DFT results

Crystal & System & Method & Remark & ⟨ΔE$_{centroid}$⟩ (O K-edge XAS, same atom with defect minus without, mean over 32 sites) [eV] & ΔE$_{centroid}$ (O K-edge XAS, same atom with defect minus without, min over 32 sites) [eV] & O K-edge absorption centroid shift relative to the same atom without the defect, maximum over 32 sites [eV] & Spread (1 s.d.) of the shift in the centre of gravity of the O K-edge absorption among 32 sites [eV] & per-atom defect-induced shift of the O K-edge centroid, averaged over the 6 O sites coordinated by 2 Ga [eV] & First-moment (centroid) shift ΔE of the O K-edge absorption versus the same atom in the defect-free host, mean for the 12 sites coordinated to 1 Ga and 1 Zn [eV] \\
\hline
amorphous Ga-Zn-O with Ga:Zn = 1:1 & hydroxyl's O at interstitial H (charge +1) & r2SCAN with half a core hole & such values missed their lab check; a learned potential made the glass; some sites include a lasting rearrangement of the glass & 1.30 & 0.91 & 1.87 & 0.23 & 1.41 & 1.27 \\